DFT results

Calculations on the reaction Si-CH3 + H2O → Si-OH + CH4 of one molecule with one Si-CH3 bond in organosilicate glass (SiCOH) with one methyl group to each Si (modelled as Si22C22O33H66) (at one 1.84 Å bond picked as typical, with the attacked Si bonded to 3 O and 1 C, and the leaving C to 3 H and 1 Si at angles of 111°, 111° and 111° to the bond) with r²SCAN on r²SCAN+rVV10 geometries (remark: not checked against measurements; the glass is a bond-switching model) yield a reactant complex energy with respect to the isolated molecule and the empty glass of -0.41 eV. Calculations on a vanadium atom replacing one tungsten atom in a freestanding 2H-phase WS2 monolayer biaxially stretched by 4% with HSE06 hybrid DFT (remark: such sites, shapes and spins missed their lab check) yield a total spin magnetisation (q = +1) of 0.0 Bohr magnetons, a shortest V–S interatomic distance at charge +1 of 2.38 Å, a total spin magnetisation (q = 0) of 1 Bohr magnetons, a shortest V–S interatomic distance at charge 0 of 2.42 Å, a Q_B(V) at q = 0 of 1.47 e and a total spin magnetisation (q = -1) of 0.0 Bohr magnetons. Calculations on an orthorhombic (Pca2_1) Hf0.5Zr0.5O2(111) ferroelectric capacitor with Ru(0001) electrodes at zero bias (6 cation planes thick, ordered alloy, hcp Ru strained to fit the film, abrupt single-domain model, polarization counted from cubic fluorite, with 1/2 N added for each outermost cation at its top interface, polarized toward the top interface, planes counted from the interface that the polarization points away from) with r²SCAN+rVV10 (remark: not checked against measurements) yield a Bader charge averaged over the cations in cation plane 1 of 2.57 e, a Bader charge averaged over the cations in cation plane 2 of 2.67 e, a Bader charge averaged over the cations in cation plane 3 of 2.67 e, a Bader charge averaged over the cations in cation plane 4 of 2.67 e, a Bader charge averaged over the cations in cation plane 5 of 2.67 e and a Bader charge averaged over the cations in cation plane 6 of 2.58 e. Calculations on a Si atom (bonded to 4 F, and to O of the surface) of intact adsorbed SiF4 on clean (0001)-oriented α-Al2O3 surface (at a coverage of 0.73/nm²) with HSE06 ΔSCF on r²SCAN+rVV10 geometries (remark: not checked against measurements; partly dissociated, with a bond stretched by over 18%; a bond of the surface opens) yield a Si 2p3/2 binding energy shift relative to Si bonded to 4 F in gas-phase SiF4 of -1.95 eV. Calculations on Al(NMe2)3 adsorbed on bare TiN(100) (coverage 0.86 × 10¹⁴ cm⁻², molecular state) with rev-vdW-DF2 (remark: the same calculation in r2SCAN+rVV10 missed its lab check; counts from the monomer, though the vapour can be largely dimers) yield an adsorption energy, defined as E(adsorbate/surface) − E(surface) − E(free adsorbate) of -2.78 eV. Calculations on a N atom occupying an O lattice site paired with interstitial F in alpha-quartz SiO2 (charge -1, spin 1/2, about C1 symmetry, nucleus: F with 1 Si at 1.72 Å, part of the defect, 2.22 Å from the atom with the most spin) with HSE06 hybrid DFT (remark: in a test radical the isotropic part was over 25% off the all-electron value) yield a ¹⁹F isotropic hyperfine interaction A_iso of 210 MHz and an anisotropic ¹⁹F hyperfine constant b (A∥ = a + 2b) of 161 MHz. With r²SCAN+rVV10, we obtain for the reaction Si-N + HBr → Si-Br + H-N of one molecule with one Si-N bond in hydrogenated a-SiCN containing 39 atom % H (Si36N22C28H54 supercell) (at one 1.76 Å bond picked for a low transition state, with the attacked Si bonded to 1 H, 1 N and 2 C, and the leaving N to 3 Si at angles of 112° and 128° to the bond, at the transition state) (remark: the glass is a bond-switching model; a higher saddle may lie on the way) a r(Si_attacked–N_leaving) of 2.10 Å, a Si···Br separation of the attacked centre and the guest molecule's Br of 2.71 Å, a distance d(Br–H) between the molecule's Br and the H being transferred of 2.20 Å and a distance d(N–H) between the leaving and transferred atoms of 1.03 Å. With ωB97X-D3(BJ), we obtain for gaseous IrFCl2 (name: dichlorofluoroiridium) a vibrational zero-point energy of 0.121 eV. Calculations on Cu on Hf's site in HfZrO4 (space group Pc) (polar orthorhombic phase, Hf and Zr in alternate (001) planes, charge -1, spin 1, about C1 symmetry, nucleus: Cu with 5 O at 1.93 to 2.09 Å, part of the defect and with the most spin) with HSE06 hybrid DFT yield a spin-up minus spin-down electron count in the atom's Voronoi cell of 1.024 electrons, a site-projected net spin of s character (PAW sphere) of -0.008 electrons, a p-projected spin magnetization within the atom's PAW sphere of -0.002 electrons and a d-projected spin magnetization within the atom's PAW sphere of 1.035 electrons. With r²SCAN with spin–orbit coupling + Boltzmann transport with a constant mean free path, we obtain for Cu3Sn (space group P63/mmc) (geometry optimized at the r²SCAN level) (remark: the same calculation in r2SCAN missed its lab check) a low-field Hall coefficient R_0 for H ∥ a at T = 295 K of 1.47 ×10⁻¹⁰ m³/C, a 295 K low-field ordinary Hall coefficient (B along c, electrons negative, holes positive) of 1.93 ×10⁻¹⁰ m³/C and a direction-averaged ordinary low-field Hall coefficient R_H at 295 K (negative for electrons) of 1.62 ×10⁻¹⁰ m³/C. With B2GP-PLYP-D3(BJ)//ωB97X-D3(BJ), we obtain for the gas-phase dissociative ionization e⁻ + HfCp(NMe2)3 → HfCp(NMe2)2 + NMe2⁺ + 2 e⁻ (remark: not checked against measurements; a ground state's spin is unsure; the ion is taken intact, though it has a lower isomer) a 0 K thermochemical limit for the reaction of 12.80 eV. With harmonic transition-state theory on r²SCAN+rVV10//rev-vdW-DF2, we obtain for dissociation of adsorbed SiHI2 into SiI2* and H* on Si-terminated CoSi2(111) (remark: the same calculation in rev-vdW-DF2 missed its lab check on barriers) a log10 of the forward rate constant in s⁻¹ at 200 °C of 10.6, a log10 of the forward rate constant in s⁻¹ at 300 °C of 11.0, a log10 of the forward rate constant in s⁻¹ at 400 °C of 11.3 and a log10 k_b (s⁻¹ per site, unit coverages) at 300 °C of 7.5. Calculations on an O atom (bonded to 3 In and 1 Zn; 3.23 Å from the defect) at an O vacancy (charge 0; the missing O was bonded to 2 In and 2 Zn; nearest metals Zn at 1.7 Å, In at 1.8 Å, In at 2.1 Å, Zn at 2.9 Å and Zn at 3.5 Å) in amorphous indium zinc oxide with an atomic In:Zn ratio of 1:2 with r2SCAN meta-GGA (remark: not checked against measurements; a learned potential made the glass; it may ionize in a larger cell; with the core hole its sign may differ) yield an O 1s binding energy shift in the initial-state approximation, relative to the O mean in the pristine film of -0.06 eV and an initial-state contribution to the O 1s binding energy shift, referenced to the same atom with no defect present of 0.03 eV. Calculations on the reaction CHNH2* → CHNH* + H* on Si-terminated TiSi(210) (axes b < c < a) with rev-vdW-DF2 yield a N-H bond length in the transition state (breaking bond) of 1.48 Å, a magnitude of the TS imaginary frequency with the slab atoms held fixed of 1153 cm^-1, a net charge on the adsorbate at the saddle point (Bader partitioning) of -1.34 e and a ΔE_ZPE‡ for the forward reaction of -0.21 eV. With DFT-LDA, we obtain for sphalerite-type AlN with Gd occupying 4.17% of the cation sublattice (no applied stress, one SQS realization with cell contents Al46Gd2N48) (remark: not checked against measurements) a total energy relative to the wurtzite structure of 51.2 meV per formula unit. Calculations on Ti-doped wurtzite ZnO with Ti on 2.08% of cation sites and charge-compensating vacancies on 2.08% of cation sites (no applied stress, one SQS realization with cell contents Zn46TiO48) with r²SCAN+rVV10 yield an average Bader charge of Zn of 1.29 e, an average Bader charge of Ti of 2.22 e and an average Bader charge of O of -1.28 e. With r2SCAN meta-GGA, we obtain for La/Y co-doped HfO2 (6.25/6.25 cat.%, antipolar o-phase, Pbca) with 3.12% of its O sites vacant for charge balance (no applied stress, one SQS realization with cell contents Hf28La2Y2O62) (remark: not checked against measurements) a short lattice constant of the pseudocubic cell of 5.065 Å, an intermediate edge length of the pseudocubic cell of 5.145 Å and a long-axis lattice parameter of the pseudocubic cell of 5.277 Å. With HSE06 hybrid DFT, we obtain for O vacancy in the vicinity of the a-InGaZnO4/a-HfO2 interface (distance to interface 1 = 0.0 Å, in a-HfO2, nearest neighbors 2 × Hf, 1 × In, 1 × Zn) (remark: one site in one model; shallow levels aren't counted; includes a wider rearrangement of the stack; a lower structure may be missing) a most stable charge state over the full E_F range of the a-InGaZnO4 bandgap of 2 e. With PBEsol ΔSCF on r²SCAN+rVV10 geometries, we obtain for a surface Ru atom (bonded to 9 Ru, and to C of the adsorbate; 1.2 Å below the adsorbate-free surface's top heavy atom) beside the adsorbed product of the step Pt(MeCp)Me3 → Pt(MeCp)Me2* + Me* on (2×2)-O_hcp/Ru(0001) at θ_O = 0.25 (at a coverage of 0.99/nm²) (remark: its lab check passed, but had no case like this; the product may have lower forms) an E_B(Ru 3d5/2) (E_F = 0, calibrated to one experimental line) of 279.65 eV and a ΔBE(Ru 3d5/2) vs. the substrate peak of -0.35 eV. Calculations on O vacancy in a-InGaZnO4 (model 2 (168 atoms/cell)) with DD-PBE0 + transition-state theory with r²SCAN prefactors (remark: a learned potential made the glass; not checked against measurements) yield a log10 of the defect diffusion coefficient in cm²/s at 100 °C, with the Fermi level at the CBM and trapping at charge 0 of -20.1, a log10 of the defect diffusion coefficient in cm²/s at 200 °C, with the Fermi level at the CBM and trapping at charge 0 of -16.0, a log10 of the defect diffusion coefficient in cm²/s at 300 °C, with the Fermi level at the CBM and trapping at charge 0 of -13.4 and a log10 of the defect diffusion coefficient in cm²/s at 400 °C, with the Fermi level at the CBM and trapping at charge 0 of -11.6. Calculations on wurtzite GaN co-doped with Ca (25% of cation sites) and Ge (25% of cation sites) (no applied stress, one SQS realization with cell contents Ga24Ca12Ge12N48) with HSE06 hybrid DFT (remark: not checked against measurements) yield an a lattice parameter of 3.329 Å and a c-axis lattice constant of 5.285 Å. With HSE06 on r²SCAN geometries, we obtain for an O atom (bonded to 1 In, 1 Ga and 2 Zn; 3.03 Å from the defect) at an O vacancy holding one H (charge -1; as H on metal; the missing O was bonded to 2 In and 1 Ga; nearest metals In at 1.4 Å, In at 1.8 Å, Ga at 2.3 Å, Zn at 3.4 Å and Zn at 3.4 Å) in amorphous In-Ga-Zn oxide (In:Ga:Zn = 1:3:2) (remark: such values missed their lab check; a learned potential made the glass; metals trap two of the electrons, and in HSE06 such forms are almost never as stable as charge +1) a ¹⁷O C_Q of -3.62 MHz. Calculations on Ag5 adsorbed on single-layer 1T-HfS2 (lowest-energy structure found, unreacted with the surface) with rev-vdW-DF2 (remark: the same calculation in r2SCAN+rVV10 missed its lab check) yield an island binding energy per atom with respect to well-separated adatoms (> 0 if bound) of 0.43 eV, an energy cost of splitting off one atom as an isolated adatom of 0.60 eV, an energy per atom above the bulk-metal reference of 1.02 eV, a mean adsorption energy per atom relative to free atoms (positive = exothermic) of 1.75 eV and a reaction energy for dissociation into adsorbed fragments of 3 and 2 atoms of 1.01 eV. Calculations on an O atom (of a hydroxyl; neighbours Ga at 1.95 Å (which has 4 O), Zn at 2.01 Å (4 O), In at 2.35 Å (5 O); H at 0.981 Å; 0.98 Å from the defect) at interstitial H (charge +1; as a hydroxyl; nearest metals Ga at 2.5 Å, Zn at 2.6 Å, Zn at 2.6 Å, Ga at 2.7 Å and In at 2.7 Å) in In-Ga-Zn oxide (amorphous, 1:1:2 metal atomic ratio) (1 eV smearing, energy calibration from the experimental ZnO peak position) with LAK with a full core hole on r²SCAN geometries (remark: not checked against measurements; a learned potential made the glass) yield an absolute height of the 1st of 2 peaks in the oxygen K-edge absorption spectrum of 1.23 Mb and a X-ray absorption cross-section σ at the 2nd of 2 O K-edge peaks of 1.46 Mb.